## a single W adatom on Mo(110) with Au in a quarter of its top layer
r2SCAN+rVV10 results
remark: the added element's arrangement is assumed
shortest interatomic distance to Mo at the top of the lowest hopping barrier: 2.30 Å
height above the topmost atom of the clean surface at the saddle point of the lowest-barrier hop: 1.23 Å
q_Bader(TS), lowest-barrier hop: 0.13 e
adatom local spin magnetic moment, magnitude, by Hirshfeld analysis at the saddle of the minimum-barrier hop: 0.00 μB